Calculated properties

Ru(Se₂O₅)(SeO₄) (Cc) was studied in r²SCAN, where its mean atomic spin moment of ruthenium including its induced spin density equals 2 μ_B.